Within HSE06 ΔSCF on r2SCAN+rVV10 geometries, a C atom (in C2H5S; bonded to 2 H, C and S) of reacted EtSH (split into C2H5S (on La) and H (on O)) on hydroxylated hexagonal La2O3(0001), with 10.0 OH per nm² (coverage 0.83 per nm²) (remark: not checked against measurements; one of several forms of this termination; the surface is metastable, as it has a lower form; other products may be lower; a little less sure, as it converged slowly) is found to have a core-level C 1s binding-energy shift (relative to C bonded to 2 H, C and S in gaseous EtSH) of -2.46 eV. Within RPBE ΔSCF on r2SCAN+rVV10 geometries, a C atom (bonded to 3 H and Si; one of 3 alike) of intact adsorbed trimethyl(pyrrolidino)silane on clean (0001) surface of ruthenium (adsorbate coverage of 0.99 per nm²) (remark: not checked against measurements; the hole is probably overscreened in this small cell; a charge-transfer final state, so the main line may lie higher) is found to have a core-level C 1s binding-energy shift (relative to C bonded to 3 H and Si in gaseous SiMe3(NC4H8), after adding the adsorbate-free surface's work function) of 0.35 eV. A C atom (bonded to 3 H and N; C-N 1.44 Å; one of 7 alike) of intact adsorbed Sn(NMe2)4 on bare, unpassivated amorphous InGaZnO4 (adsorbate coverage of 0.86 per nm²) was studied in r2SCAN ΔSCF on r2SCAN+rVV10 geometries (remark: not checked against measurements; one small patch, and a learned potential made the glass), where its core-level C 1s binding-energy shift (relative to C bonded to 3 H and N in gaseous Sn(NMe2)4) equals 0.52 eV, its initial-state part of the C 1s shift (relative to C bonded to 3 H and N in gaseous Sn(NMe2)4) equals 1.42 eV and its final-state (screening) part of the C 1s shift (relative to C bonded to 3 H and N in gaseous Sn(NMe2)4) equals -0.90 eV. A C atom (in C6H17HfN2O; bonded to 3 H and N; 3.9 Å above the adsorbate-free surface's top heavy atom) of the adsorbed product of the step O-Hf(NEtMe)3* + H2O → O-Hf(NEtMe)2(OH)* + HNEtMe (earlier: Hf(NEtMe)4 binds at O-H and loses NEtMe as HNEtMe) on α-cristobalite SiO2(101) with 4.9 Q³ silanols/nm² (adsorbate coverage of 0.61 per nm²) was studied in HSE06 ΔSCF on r2SCAN+rVV10 geometries (remark: not checked against measurements; the product may have lower forms), where its core-level C 1s binding-energy shift (relative to C bonded to 3 H and N in gaseous Hf(NEtMe)4) equals -0.12 eV. Within RPBE ΔSCF on r2SCAN+rVV10 geometries, a C atom (bonded to H, 2 C and Pt) of intact adsorbed Pt(MeCp)Me3 on clean TiN(100) slab (adsorbate coverage of 0.86 per nm²) (remark: not checked against measurements; partly dissociated, with a bond stretched by over 18%) is found to have a core-level C 1s binding-energy shift (relative to C bonded to H, 2 C and Pt in gaseous Pt(MeCp)Me3, 1.41, 1.43 and 2.33 Å from its heavy neighbours, after adding the adsorbate-free surface's work function) of -3.15 eV. A C atom (in C3H9Si; bonded to 3 H and Si, and to W of the surface; one of 2 alike) of reacted SiMe3Cl (split into C3H9Si (on W) and Cl (on W)) on bare W(110) (coverage 0.88 per nm²) was studied in RPBE ΔSCF on r2SCAN+rVV10 geometries (remark: not checked against measurements; other products may be lower), where its core-level C 1s binding-energy shift (relative to C bonded to 3 H and Si in gaseous SiMe3Cl, after adding the adsorbate-free surface's work function) equals -1.50 eV. A C atom (bonded to 3 H and N; one of 2 alike) of intact adsorbed HNMe2 on clean MgO(100) slab (adsorbate coverage of 0.71 per nm²) was studied in PBEsol ΔSCF on r2SCAN+rVV10 geometries (remark: not checked against measurements), where its core-level C 1s binding-energy shift (relative to C bonded to 3 H and N in gaseous HNMe2) equals -0.57 eV. A C atom (in C2H7OSi; bonded to 3 H and Si; one of 2 alike) of reacted SiMe3(OH) (split into C2H7OSi (on Al and O) and CH3 (on Al)) on bare (0001) surface of α-Al2O3 (adsorbate coverage of 0.73 per nm²) was studied in r2SCAN ΔSCF on r2SCAN+rVV10 geometries (remark: not checked against measurements; other products may be lower), where its core-level C 1s binding-energy shift (relative to C bonded to 3 H and Si in gaseous SiMe3(OH)) equals -0.32 eV, its initial-state part of the C 1s shift (relative to C bonded to 3 H and Si in gaseous SiMe3(OH)) equals 0.65 eV and its final-state (screening) part of the C 1s shift (relative to C bonded to 3 H and Si in gaseous SiMe3(OH)) equals -0.97 eV. Within r2SCAN ΔSCF on r2SCAN+rVV10 geometries, a C atom (bonded to 3 H and In; C-In 2.16 Å) of intact adsorbed InMe3 on clean monoclinic HfO2(-111) surface (adsorbate coverage of 0.76 per nm²) (remark: not checked against measurements) is found to have a core-level C 1s binding-energy shift (relative to C bonded to 3 H and In in gaseous InMe3) of -0.76 eV, an initial-state part of the C 1s shift (relative to C bonded to 3 H and In in gaseous InMe3) of 0.13 eV and a final-state (screening) part of the C 1s shift (relative to C bonded to 3 H and In in gaseous InMe3) of -0.89 eV. A C atom (bonded to H and 2 C, and to Mo of the surface) of intact adsorbed CoCp2 on clean (110) surface of molybdenum (adsorbate coverage of 0.89 per nm²) was studied in RPBE ΔSCF on r2SCAN+rVV10 geometries (remark: not checked against measurements; partly dissociated, with a bond stretched by over 18%), where its core-level C 1s binding-energy shift (relative to C bonded to 4 H in gaseous CH4, after adding the adsorbate-free surface's work function) equals -2.63 eV. A C atom (bonded to 3 H and C; one of 2 alike) of intact adsorbed SiH3(NEt2) on clean NiAl(110) slab (adsorbate coverage of 1.08 per nm²) was studied in r2SCAN ΔSCF on r2SCAN+rVV10 geometries (remark: not checked against measurements; the hole is probably overscreened in this small cell), where its core-level C 1s binding-energy shift (relative to C bonded to 3 H and C in gaseous SiH3(NEt2), after adding the adsorbate-free surface's work function) equals -0.62 eV and its final-state (screening) part of the C 1s shift (relative to C bonded to 3 H and C in gaseous SiH3(NEt2), after adding the adsorbate-free surface's work function) equals -1.79 eV. A C atom (in C5H8O2; bonded to O and 2 C, and to Si of the surface) of reacted acetylacetone (enol) (inserted into a surface Si-Si bond) on OH/H-terminated Si(100)-(2×1) (one of each per dimer, all OH on the same side of the dimer row) (adsorbate coverage of 0.85 per nm²) was studied in PBEsol ΔSCF on r2SCAN+rVV10 geometries (remark: not checked against measurements; other products may be lower), where its core-level C 1s binding-energy shift (relative to C bonded to O and 2 C in gaseous Hacac, 1.25, 1.43 and 1.50 Å from its heavy neighbours) equals -2.19 eV. A C atom (in C4H10O3P; bonded to 2 H and 2 C; one of 2 alike) of reacted BuPO3H2 (split into C4H10O3P (on Zr) and H (on O)) on hydroxylated m-ZrO2(-111) at a bridging OH coverage of 4.5 nm⁻² (adsorbate coverage of 0.75 per nm²) was studied in PBEsol ΔSCF on r2SCAN+rVV10 geometries (remark: not checked against measurements; other products may be lower), where its core-level C 1s binding-energy shift (relative to C bonded to 2 H and 2 C in gaseous BuPO3H2, 1.52 and 1.52 Å from its heavy neighbours) equals -0.82 eV. Within PBEsol ΔSCF on r2SCAN+rVV10 geometries, a C atom (bonded to H, N and C, and to Si of the surface) of intact adsorbed pyrrole on CoSi2(111) (bare, Si-Co-Si termination) (adsorbate coverage of 0.91 per nm²) (remark: not checked against measurements) is found to have a core-level C 1s binding-energy shift (relative to C bonded to H, N and C in gaseous pyrrole, after adding the adsorbate-free surface's work function) of -0.16 eV. Within RPBE ΔSCF on r2SCAN+rVV10 geometries, a C atom (bonded to 3 H and Si; one of 3 alike) of intact adsorbed SiMe3Cl on clean (0001) surface of cobalt (adsorbate coverage of 1.19 per nm²) (remark: not checked against measurements; at best metastable, as a reacted form is lower; the hole is probably overscreened in this small cell) is found to have a core-level C 1s binding-energy shift (relative to C bonded to 3 H and Si in gaseous SiMe3Cl, after adding the adsorbate-free surface's work function) of -0.90 eV. Within r2SCAN ΔSCF on r2SCAN+rVV10 geometries, a C atom (bonded to O and Co, and to Ni of the surface) of intact adsorbed CoCp(CO)2 on pristine NiSi(010) in the Pnma setting with b as the smallest lattice parameter (adsorbate coverage of 0.89 per nm²) (remark: not checked against measurements; the thin slab distorts; the surface is metastable, as it has a lower form; partly dissociated, with a bond stretched by over 18%; a bond of the surface opens) is found to have a core-level C 1s binding-energy shift (relative to C bonded to O and Co in gaseous CoCp(CO)2, after adding the adsorbate-free surface's work function) of -2.27 eV, an initial-state part of the C 1s shift (relative to C bonded to O and Co in gaseous CoCp(CO)2, after adding the adsorbate-free surface's work function) of 0.65 eV and a final-state (screening) part of the C 1s shift (relative to C bonded to O and Co in gaseous CoCp(CO)2, after adding the adsorbate-free surface's work function) of -2.92 eV. A C atom (bonded to 3 H and Al; one of 2 alike) of intact adsorbed AlMe2(OiPr) on NH2/NH-terminated a-Si3N4 (4.3 NH2 nm⁻², 4.3 NH nm⁻²) (adsorbate coverage of 0.86 per nm²) was studied in PBEsol ΔSCF on r2SCAN+rVV10 geometries (remark: not checked against measurements; one small patch, and a learned potential made the glass; the surface is metastable, as it has a lower form), where its core-level C 1s binding-energy shift (relative to C bonded to 3 H and Al in gaseous AlMe2(OiPr)) equals -2.21 eV. A C atom (bonded to H, 2 C and Ru; C-C 1.41 to 1.43 Å, C-Ru 2.28 Å; one of 3 alike) of intact adsorbed Ru(EtCp)2 on clean (111) surface of rhodium (adsorbate coverage of 1.01 per nm²) was studied in RPBE ΔSCF on r2SCAN+rVV10 geometries (remark: not checked against measurements; partly dissociated, with a bond stretched by over 18%), where its core-level C 1s binding-energy shift (relative to C bonded to H, 2 C and Ru in gaseous Ru(EtCp)2, 1.43, 1.43 and 2.18 Å from its heavy neighbours, after adding the adsorbate-free surface's work function) equals -0.22 eV. A C atom (in CO; bonded to O, and to Ru of the surface) of reacted COS (split into CO (on Ru) and S (on Al and Ru)) on bare RuAl(110) (coverage 1.00 per nm²) was studied in PBEsol ΔSCF on r2SCAN+rVV10 geometries (remark: not checked against measurements; other products may be lower), where its core-level C 1s binding-energy shift (relative to C bonded to O and S in gaseous COS, after adding the adsorbate-free surface's work function) equals -4.71 eV. Within r2SCAN ΔSCF on HSE06 geometries, a C atom (bonded to 1 H at 1.10 Å and 3 Si at 1.92 to 1.96 Å; bonded to the added H; 3.9 Å into the 4H-SiC from the interface at the Si face (0001) of 4H-SiC) at interstitial H (charge +1; 4.5 Å into the 4H-SiC from the interface at the Si face (0001) of 4H-SiC) in a stack of nitrided SiO2 layer on the basal faces of 4H-SiC (remark: atoms' shifts narrowly missed their lab check; one small model of the interface) is found to have a core-level C 1s binding-energy shift (relative to the mean line inside the 4H-SiC without the defect) of 1.56 eV.